DFT results

a-InGaZnO4 at a low density of 5.24 g/cm³, O atom (bonded to 2 Ga and 1 Zn; 3.84 Å from the defect) at an O vacancy holding one H (charge -1; as H on metal; the missing O was bonded to 2 Ga and 1 Zn; nearest metals Ga at 1.7 Å, Ga at 1.8 Å, Zn at 3.1 Å, Zn at 3.3 Å and In at 3.4 Å)
functional: LAK on r2SCAN geometries
remark: such values missed their lab check; a learned potential made the glass; metals trap two of the electrons, and in HSE06 such forms are almost never as stable as charge +1
quadrupole coupling C_Q of ¹⁷O: 4.69 MHz